Computed values

| compound | case | functional | remark | result |
|---|---|---|---|---|
| amorphous Ga-Zn-O with Ga:Zn = 5:1 | Ga atom (bonded to 5 O; 2.56 Å from the defect) at interstitial H (charge +1; as a hydroxyl; nearest metals Ga at 2.5 Å, Ga at 2.6 Å, Ga at 2.6 Å, Ga at 2.7 Å and Ga at 3.3 Å) | DFT-r2SCAN | such values missed their lab check; a learned potential made the glass; includes a lasting rearrangement of the glass | ⁷¹Ga C_Q -19.8 MHz; quadrupolar asymmetry 0.87 |
| amorphous Ga-Zn-O with Ga:Zn = 1:1 | Ga atom (bonded to 4 O; 3.26 Å from the defect) at an O vacancy holding one H (charge -1; as H on metal; the missing O was bonded to 2 Ga and 1 Zn; nearest metals Zn at 1.7 Å, Ga at 1.7 Å, Ga at 2.1 Å, Zn at 3.4 Å and Ga at 3.5 Å) | HSE06 on r²SCAN geometries | such values missed their lab check; a learned potential made the glass; metals trap two of the electrons | ⁷¹Ga C_Q -18.3 MHz |
| amorphous indium gallium zinc oxide with an atomic ratio of In:Ga:Zn = 1:4:1 | Ga atom (bonded to 4 O; 3.06 Å from the defect) at an O vacancy (charge +2; the missing O was bonded to 2 In and 1 Ga; nearest metals In at 2.3 Å, Ga at 2.7 Å, In at 2.8 Å, Ga at 3.1 Å and Ga at 3.3 Å) | LAK on r²SCAN geometries | such values missed their lab check; a learned potential made the glass | ⁷¹Ga C_Q 15.8 MHz |
| amorphous In-Ga-O with In:Ga = 1:5 | Ga atom (neighbours O at 1.87, 1.91, 1.91 and 1.95 Å; H at 1.74 Å; nearest metal Ga at 2.76 Å; 1.74 Å from the defect) at an O vacancy with two H 4.2 and 7.2 Å away (charge +2; as one H on metal and a hydroxyl; the missing O was bonded to 3 Ga; the metals nearest to the vacant site are Ga at 1.9 Å, Ga at 2.2 Å, Ga at 2.3 Å, Ga at 3.0 Å and Ga at 3.0 Å) | HSE06 on r²SCAN geometries | such values missed their lab check; a learned potential made the glass | ⁷¹Ga C_Q 19.1 MHz; quadrupolar asymmetry 0.35 |